First-principles data

formula  space group  functional  result
TiPdAg  I4mm  r2SCAN meta-GGA  mean atomic volume 16.0 A^3/atom
Ca$_6$ZnIn$_5$  Cmmm, no. 65  r2SCAN meta-GGA  reflection dip wavelength λ$_{dip}$ 520 nm; R at the reflectance dip 53 %
CaAl2(NH2)8  Pc  r²SCAN+rVV10 shifted to the HSE06 gap  threshold energy for direct absorption of 1 per micrometer 5.05 eV; calculated absorption onset relative to the band gap 0.25 eV; threshold energy for direct absorption of 10 per micrometer 6.42 eV; α at 589 nm (direct transitions only) 0.00 per μm; ideal solar conversion efficiency of a 0.5 micron thick PV cell without phonon-assisted absorption 0.0 %
Co$_2$NiIr$_2$  P$\bar{1}$, no. 2  r2SCAN meta-GGA  average Bader volume per Co atom 10.0 Å^3; average Bader volume per Ni atom 10.4 Å^3; average Bader volume per Ir atom 15.5 Å^3
Y$_2$Ga$_3$Ge  Pmm2, no. 25  r2SCAN meta-GGA  Ga–Ga nearest-neighbor distance 2.38 Å; nearest-neighbour bond length d(Ga–Ge) 2.41 Å; nearest-neighbour bond length d(Y–Ga) 3.14 Å; nearest-neighbour bond length d(Y–Ge) 3.15 Å
SrPd$_5$Au$_7$  Imm2, no. 44  r2SCAN meta-GGA  N(E$_F$) 0.41 per eV per atom
CrW$_2$Se$_4$S$_2$  Pc, no. 7  r²SCAN+rVV10  per-atom electron population of the occupied S(3p) states 4.4; centroid of the occupied S 3p PDOS (E$_F$ = 0) -3.32 eV
HgCdOSe  Pca2$_1$, no. 29  r2SCAN meta-GGA  N(E$_F$) 0.009 per eV per atom